According to r²SCAN+rVV10, CsCdRuCl₆ (cesium cadmium ruthenium chloride) (C2, monoclinic) has a CBM effective mass of 14.00 mₑ.
According to r²SCAN+U+rVV10, NaAgMn2Br6 (R3) has a CBM effective mass of 0.30 mₑ.
According to r²SCAN, Y₅ScN₆ (yttrium scandium nitride) (C2/m, monoclinic) has an electron eff. mass (34° off the (100) normal) of 0.23 mₑ, an electron m* (∥ b) of 0.23 mₑ and an effective mass of electrons at an angle of 34° to the crystallographic c axis of 0.25 mₑ.
According to r²SCAN, La₂FeGe₂ (lanthanum iron germanide) (C2/m, monoclinic) has an elastic constant C11 of 99.0 GPa, an elastic constant C12 of 47.1 GPa, an elastic constant C13 of 34.3 GPa, an elastic constant C22 of 132 GPa, an elastic constant C23 of 38.5 GPa and an elastic constant C33 of 126 GPa.
According to r²SCAN+rVV10, Rb₄Th₂(P₂Se₆)₃ (P-1, triclinic) has an energy spacing of the two uppermost valence bands of 0.00 eV.
According to r²SCAN, the Zr-Zn compound Zr₅Zn₃ (Cmmm, orthorhombic) has an average volume per atom of 19.6 Å^3/atom.
According to r²SCAN+U shifted to the HSE06 gap, CoPaF₆ (cobalt protactinium fluoride) (R-3, rhombohedral) has a direct absorption onset at α = 1 μm⁻¹ of 6.05 eV, a theoretical absorption threshold measured from the band-gap energy of 2.95 eV, a direct absorption onset at α = 10 μm⁻¹ of 6.12 eV, an α at 589 nm (direct transitions only) of 0.00 per μm and an ideal solar cell efficiency η (thickness L = 0.5 μm, direct absorption) of 0.0 %.
At the r²SCAN level, the Sr-Cu compound Sr₅Cu₄ (P6₃/mcm, hexagonal) shows a ρλ figure of merit along the worst transport axis of 35.7 ×10⁻¹⁶ Ω m².
At the r²SCAN level, the La-Rh-Al compound La₂Rh₂Al (Immm, orthorhombic) shows a shear modulus of elasticity of 19.0 GPa, an E-modulus of 53.3 GPa, a Poisson's coefficient ν of 0.40, a calculated density of 7.60 g/cm^3, a K of 89.7 GPa and an A_U of 1.5.
At the r²SCAN level, YCuSc4S8 (R3m) shows an elastic constant C11 of 114 GPa, an elastic constant C12 of 54.7 GPa, an elastic constant C13 of 52.7 GPa, an elastic constant C33 of 126 GPa, an elastic constant C44 of 24.0 GPa and an elastic constant C14 of 5.5 GPa.
At the r²SCAN level, LiPtIn2 (Fm-3m) shows a plasma frequency ω_p of 7.33 eV, a r.m.s. Fermi speed of 12.6 ×10⁵ m/s and a ρ_0 × λ of 11.9 ×10⁻¹⁶ Ω m².
At the r²SCAN+U level, ZnNiP2O7 (P-1) shows a theoretical E_g (direct) of 4.29 eV.
According to r²SCAN, the Ba-Pd-Al compound BaPd₂Al (P6₃/mmc, hexagonal) has a color coordinate L* of 74, an a* value of 4, a b* coordinate in CIELAB colour space of 4 and a colour coordinate C* (CIELAB) of 5.
At the r²SCAN+U shifted to the HSE06 gap level, SrZnNi(PO4)2 (P-1) shows an index of refraction at 18° to the b-axis for a wavelength of 589 nm of 1.70, a refractive index at 16° from [001] at a wavelength of 589 nm of 1.72 and a n (λ = 589 nm, E at 33° to a) of 1.73.
At the r²SCAN level, LaY₂InO (lanthanum yttrium indium oxide) (P4/mmm, tetragonal) shows an average volume per atom of 23.4 Å^3/atom.
At the r²SCAN+U shifted to the HSE06 gap level, La₂ZnCoO₆ (lanthanum zinc cobalt oxide) (R-3, rhombohedral) shows an ordinary refractive index at 589 nm of 2.87 and a refractive index n in the crystallographic c direction at λ = 589 nm of 2.81.
According to r²SCAN, the Sr-Pd-Ga compound SrPd₂Ga₃ (Cmcm, orthorhombic) has an avg. Bader vol. (Sr) of 19.7 Å^3, an avg. Bader vol. (Pd) of 20.7 Å^3 and an avg. Bader vol. (Ga) of 18.0 Å^3.
According to r²SCAN, the La-Ni-Rh-Zn compound La₂NiRhZn₄ (Amm2, orthorhombic) has a plasma frequency ω_p of 3.94 eV, a r.m.s. Fermi speed of 4.88 ×10⁵ m/s, a ρ_0 × λ of 16.5 ×10⁻¹⁶ Ω m², a smallest principal plasma frequency of 3.18 eV, a Drude plasma energy (maximum over directions) of 4.81 eV and a product of bulk resistivity and mean free path (ρ_0λ) along the optimal axis of 11.1 ×10⁻¹⁶ Ω m².
According to r²SCAN, Tl₂Pb₂Ge₂O₇ (P-3m1, trigonal) has a theoretical electronic band gap of 2.93 eV.
According to r²SCAN, Sc2Rh3Au3 (Pmmm) has an elastic constant C44 of 99.0 GPa, an elastic constant C55 of 82.7 GPa and an elastic constant C66 of 93.6 GPa.
According to r²SCAN, Y₄AuGe₈ (yttrium gold germanide) (Pmm2, orthorhombic) has a ρλ figure of merit along the worst transport axis of 148 ×10⁻¹⁶ Ω m².
According to r²SCAN, Sr₂Zn₅Ge (strontium zinc germanide) (Cmcm, orthorhombic) has an average volume per atom of 21.2 Å^3/atom.
At the r²SCAN+U level, Na₅Li₄Ti₅O₁₄ (sodium lithium titanium oxide) (P1, triclinic) shows an energy above the hull (EAH) of 18 meV atom⁻¹ and a calculated density of 3.55 g/cm^3.
According to r²SCAN, CaBeTeO₅ (C2/c, monoclinic) has a hole effective mass at 11° from the normal to the bc plane of 2.0 mₑ, a b-axis hole effective mass of 2.2 mₑ and a hole band mass in a direction inclined at 11° to [001] of 5.1 mₑ.